Computed values

Crystal & Symmetry & System & Method & Result \\
\hline
ScNiGa$_5$ & P4/mmm & - & r²SCAN & phonon-limited basal-plane resistivity at room temperature 11.32 μΩ-cm; phonon-induced electrical resistivity in the c direction at room temperature 27.95 μΩ-cm; λ 0.399; electron mean free path at room temperature 9.152 nm \\
ordered Sn$_{0.25}$Si$_{0.75}$O$_2$ & P3 & - & GGA-PBEsol & average high-frequency dielectric constant 2.347; long-wavelength refractive index n$_∞$ averaged over polarisation directions 1.532; Δn (n$_e$ − n$_o$) -0.010 \\
NbCo$_2$Cu & Fm$\bar{3}$m & (001) biaxial strain, ε = -1.5% & mBEEF & N(E) within ~0.2 eV of E$_F$ 0.321 states/eV per atom; Fermi-surface average of v$_F$ 3.436 10⁵ m/s; strain-induced change in total energy 1.744 meV per atom; mean in-plane stress (negative in compression) -1.210 GPa \\
Pb$_2$TeI$_2$ & R$\bar{3}$m & - & r2SCAN+rVV10+SOC & formation energy per atom -0.71 eV per atom \\